First-principles data

compound; symmetry; case; method; remark; result
lone Cr ad-atom on Cu(111); -; -; r2SCAN+rVV10; -; "shortest distance to an Cu atom at the transition state of the lowest-barrier hop 2.47 Å; saddle-point height over the outermost atom of the clean surface, lowest-energy hopping path 2.02 Å; Bader charge in the transition state (TS) of the easiest hop 0.53 e; absolute Hirshfeld spin moment of the adatom at the saddle point of the easiest hop 4.62 μB"
α-quartz SiO2; P3221; Sn on Si's site next to interstitial Cu, charge 0, spin 1/2, about C1 symmetry, nucleus: O with 1 Si at 1.60 Å and 1 Sn at 1.96 Å, 1.96 Å from the atom with the most spin; PBEsol on HSE06 geometries; this charge is never the stable one; "Fermi contact hyperfine coupling a_iso of ¹⁷O -68.1 MHz; electron–nuclear dipolar coupling constant T for ¹⁷O (A∥ = A_iso + 2T) -16.7 MHz; electric quadrupole interaction constant eQV_zz/h of O-17 -4.15 MHz; site spin magnetisation (Voronoi-cell integration) 0.104 electrons"
the first transition state in the aqueous cleavage of the Si-Si bond of SiH(SiH3)F-SiH3 (a cluster model of silicon) by water (helped by H3PO4); -; "3 further explicit waters, etchant at 1 mol/L, associative path; at this point: Si-O forms and H transfer"; ωB97M-V/SMD//B3LYP-D4; -; "Wiberg index of the scissile Si–Si bond to the leaving group 0.96; IAO atomic charge at the Si centre 0.74 e; IAO charge on the leaving Si 0.35 e; Wiberg bond index (WBI) for the incipient Si–O bond 0.30"
clean Ge(100)-p(2×2) (buckled dimers) + 3.1 HCl/nm²; -; recoil ejection of GeCl from the surface, kick along the outward normal to the group GeCl as a whole, which has 3 Ge-Ge bonds to the surface and whose Ge lies 2.03 Å below the highest atom, 1.28 nm² cell at 0 K, one trajectory after a recoil of 6.964 eV; r2SCAN molecular dynamics; -; "ΔE_pot(t = 161.39 fs) 5.20 eV; ΔE_pot(t = 200.99 fs) 5.42 eV; ΔE_pot(t = 247.19 fs) 5.49 eV"
β-Ga2O3; -; Be at the Ga position (BeGa), charge 0, spin 1/2, on the Ga site with 4 O at a mean 1.84 Å, about Cs symmetry, nucleus: Be with 3 O at 1.60 to 1.65 Å, part of the defect, 1.98 Å from the atom with the most spin; DD-PBE0 on HSE06 geometries; -; "isotropic ⁹Be HFCC a_iso 2.03 MHz; dipolar hyperfine coupling constant T of ⁹Be (A∥ = a_iso + 2T) -1.03 MHz; e²qQ/h (⁹Be) 1.33 MHz; site spin magnetisation (Voronoi-cell integration) -0.006 electrons"
neutral Ti–O bond hydrolysis in Ti(OH)3–OTi(OH)3 (TiO2 cluster model) in water; -; no further explicit waters, etchant at 1 mol/L, hydrolysis; ωB97M-V/C-PCM//B3LYP-D4; "this method missed its lab check; the change with temperature is unreliable; the metal has fewer neighbors than in many solids, so may react far more easily than its film; the metal may hold too few waters; ωB97M-V's barriers on metals are below measured ones; forms with a further bridge, which can be much lower, were left out"; "log10 of the Eyring rate constant per bond (s⁻¹) in pure water at 80 °C 5.4; log10 of the Eyring rate constant per bond (s⁻¹) in pure water at 160 °C 5.9"
amorphous Ga-Zn oxide (Ga:Zn = 1:2); -; O atom (neighbours Ga at 1.81 Å (which has 4 O), Zn at 1.93 Å (4 O), Zn at 2.02 Å (5 O), Zn at 2.10 Å (5 O)), defect-free, quenched sample 3, 1 eV broadening, energy scale calibrated to ZnO's measured peak; r2SCAN with a full core hole; "not checked against measurements; a learned potential made the glass"; "absolute height of the 1st of 4 peaks in the oxygen K-edge absorption spectrum 0.93 Mb; σ_abs at O K-edge peak 2 of 4 0.91 Mb; O K-edge XANES intensity at the top of peak 3 of 4 (as a cross section) 0.68 Mb; σ_peak (O K-edge, peak 4 of 4) 0.75 Mb"
reaction AlH2(Me-amd)* → AlH(Me-amd)* + H* on Al-terminated NiAl(100); -; Me-amd: N,N'-dimethylacetamidinate; rev-vdW-DF2; -; "length of the breaking Al-H bond in the transition state 2.46 Å; ν‡ (magnitude of the imaginary frequency, fixed slab) 644 cm^-1; net atomic Bader charges summed over the adsorbate in the transition state -2.81 e; zero-point energy contribution to the forward activation barrier -0.09 eV"
bare hexagonal La2O3(0001); -; "etch step *OH + *OH → *O + H2O(g) (H2O forming from OH and a neighbouring OH; once the site has reacted with 2 HBr), 1.20 nm² cell"; r2SCAN+rVV10; "not checked against measurements; a higher saddle may lie on the way; includes a rearrangement after desorption; the initial surface may have a lower form"; overall Ea (max. rise from any state to a later one, incl. desorption) 1.60 eV
HfZrO4; Pc; W on Hf's site, polar orthorhombic phase, Hf and Zr in alternate (001) planes, charge 0, spin 1, about C1 symmetry, nucleus: W with 7 O at 2.03 to 2.26 Å, part of the defect and with the most spin; PBEsol on HSE06 geometries; -; site spin magnetisation (Voronoi-cell integration) 1.377 electrons
amorphous InGaZnO4; -; "In atom (bonded to 5 O; to 6 O without the defect; 2.81 Å from the defect) at an O vacancy with one H 2.6 Å away (charge -1; as H on metal; the missing O was bonded to 1 In, 1 Ga and 1 Zn; the metals nearest to the vacant site are In at 1.5 Å, Ga at 1.6 Å, Ga at 2.6 Å, Ga at 3.5 Å and Ga at 3.6 Å)"; HSE06 on r2SCAN geometries; "such values missed their lab check, which had only other elements; a learned potential made the glass; the structure isn't a minimum in HSE06; metals trap two of the electrons, and in HSE06 such forms are almost never as stable as charge +1"; indium-115 quadrupolar coupling C_Q 327 MHz
Si dangling bond (backed by two Si and one Ge) with added O near the interface of SiO2 on Si0.5Ge0.5(001) strained to Si; -; 0.8 Å into the Si0.5Ge0.5 from interface 2; r2SCAN; "one site in one model; the site was built around H, so may be tight; a lower structure may be missing; the passivant also bonds to other atoms; not checked against measurements"; "E_bind of O (isolated-atom reference, positive = stable against loss of the atom), same charge -1 with and without the atom 6.36 eV; binding energy with respect to free atomic oxygen (positive if favorable) for a Fermi level at the Si0.5Ge0.5 valence band edge 6.16 eV; energy released on binding a free O atom with the Fermi level in the middle of the Si0.5Ge0.5 band gap 6.36 eV; binding energy relative to an isolated O atom with the Fermi level at the conduction band minimum of Si0.5Ge0.5 (positive = bound) 6.36 eV"
alpha-Al2O3; -; Ir at the Al position (IrAl), charge +1, spin 1/2, about C3 symmetry, nucleus: O with 4 Al at 1.81 to 1.98 Å, 3.82 Å from the atom with the most spin, mean of 3 alike; HSE06; -; "principal component of A(¹⁷O) with the smallest absolute value -0.84 MHz; ¹⁷O HFC principal value Aii (second largest in magnitude) -0.87 MHz; ¹⁷O HFC principal value Aii (greatest in magnitude) -2.74 MHz; A_iso^core(¹⁷O) 0.35 MHz"
SiH3SiHSiH3 adsorbed on Si-terminated MnP-type RhSi(011) (axes b < a < c) precovered with 4.4 PF3 per nm²; -; 1.58 nm² cell; rev-vdW-DF2; an adsorbed state may be short-lived; "shortest bond from adsorbate Si to surface Si 2.41 Å; longest silicon-hydrogen bond length in the adsorbate 1.55 Å; longest intra-adsorbate Si-Si bond length 2.37 Å"
amorphous In2O3; -; "In atom (bonded to 6 O; 3.69 Å from the defect) at interstitial H (charge -1; as a hydroxyl; nearest metals In at 2.7 Å, In at 2.8 Å, In at 2.9 Å, In at 3.2 Å and In at 3.7 Å)"; r2SCAN; "not checked against measurements; a learned potential made the glass; metals trap two of the electrons, and in HSE06 such forms are almost never as stable as charge +1; without the cell's charged background, about 0.2 eV higher per unit of positive charge; with the core hole its sign may differ"; "initial-state In 1s binding energy relative to the average for indium in the defect-free film -0.38 eV; initial-state contribution to the In 1s binding energy shift, referenced to the same atom with no defect present 0.19 eV"
amorphous In-Ga-Zn-O (In:Ga:Zn = 2:1:2); -; "O atom (bonded to 2 In and 2 Zn; 3.98 Å from the defect) at an O vacancy holding one H (charge +1; as H on metal; the missing O was bonded to 2 In and 1 Ga; nearest metals In at 2.0 Å, Ga at 2.0 Å, In at 2.1 Å, Ga at 3.2 Å and Zn at 3.6 Å)"; LAK on r2SCAN geometries; "such values missed their lab check; a learned potential made the glass; includes a lasting rearrangement of the glass"; ¹⁷O NMR quadrupolar coupling parameter C_Q 2.80 MHz
amorphous In-Ga-Zn-O (In:Ga:Zn = 3:1:1); -; "In atom (bonded to 5 O; 2.50 Å from the defect) at an O vacancy with one H 2.8 Å away (charge -1; as H on metal; the missing O was bonded to 3 In and 1 Ga; the metals nearest to the vacant site are Ga at 1.4 Å, In at 2.0 Å, In at 2.5 Å, In at 3.6 Å and Ga at 3.9 Å)"; LAK on r2SCAN geometries; "such values missed their lab check, which had only other elements; a learned potential made the glass; metals trap two of the electrons, and in HSE06 such forms are almost never as stable as charge +1"; indium-115 quadrupolar coupling C_Q -211 MHz
4H-SiC; P63mc; C on Si's site next to Ga on Si's site, 4H polytype, charge 0, spin 1/2, on the hexagonal site of Si and the quasi-cubic site of Si, about Cs symmetry, nucleus: Si with 4 C at 1.87 to 1.93 Å, 1.93 Å from the atom with the most spin, mean of 2 alike; r2SCAN on HSE06 geometries; -; site spin magnetisation (Voronoi-cell integration) 0.003 electrons
free-standing HfO2 slab (parent phase: tetragonal P42/nmc, orientation: (001), cation layers: 6); -; indexed on a 3.6 × 3.6 × 5.2 Å cell, with 1 × (O added as a peroxide) on each face per 25 Å² cell; HSE06 on r2SCAN+rVV10 geometries; "not checked against measurements; the bare film is only metastable; it may have no barrier to the lower form; only metastable"; "peroxide formation energy per added O, referenced to the clean slab and O2 (negative = exothermic) 0.290 eV; change in ionization potential relative to the bare film (from the bulk VBM, averaged over both surfaces) -0.04 eV"
Al(CH3)3Cl* + CoCl* → Al(CH3)2Cl* + Co(CH3)Cl* on Co(0001); -; -; r2SCAN+rVV10//rev-vdW-DF2; "the same calculation in rev-vdW-DF2 missed its lab check; a bond is so stretched that an adsorbate may be little more than its pieces; the barrier may be far too high, as the path may not begin at the reactant's lowest pose; only an estimate, as no saddle converged; a reactant or product has no intact minimum"; ETS − EIS, with the reactants adsorbed separately as the initial state 0.71 eV
interstitial H in amorphous In-Hf-Zn oxide (In:Hf:Zn = 3:1:2); -; -; HSE06; "a learned potential made the glass; the activation energy is too high, to judge by measurements on In-Ga-Zn oxides"; inter-sample standard deviation of the long-range activation barrier for migration from the deepest site, charge state +1 0.20 eV
Pt(111) (clean surface); -; "C atom (in C2H5; bonded to 2 H and C, and to Pt of the surface; one of 2 alike) of the adsorbed product of the step ZnEt* → Zn* + Et* (earlier: ZnEt2 dissociates at its bond to Et), coverage 0.94 per nm²"; RPBE ΔSCF on r2SCAN+rVV10 geometries; "its lab check passed, but had no case like this; the program warned about the relaxation's electronic state; the product may have lower forms"; EB(C 1s) (EF = 0, calibrated to one experimental line) 283.29 eV
amorphous InGaO_x (In/Ga = 2/1); -; "Ga atom (bonded to 6 O; 3.89 Å from the defect) at interstitial H (charge -1; as H on metal; nearest metals In at 1.9 Å, In at 2.0 Å, In at 2.3 Å, Ga at 3.2 Å and In at 3.3 Å)"; HSE06 on r2SCAN geometries; "such values missed their lab check; a learned potential made the glass; usually not the lowest form at this charge"; nuclear quadrupole coupling constant C_Q of ⁷¹Ga -22.5 MHz
gas-phase conversion of W(NH2)2Cl4 to W(NH2)3Cl3 via protonolysis by NH3 with release of HCl; -; -; PW6B95-D3(BJ)//ωB97X-D3(BJ); the same calculation in ωB97M-V missed its lab check on activation energies; relative enthalpy ΔH of the singlet TS in step 2 of 2 at 298 K (separated reactants as zero) 13.5 kJ/mol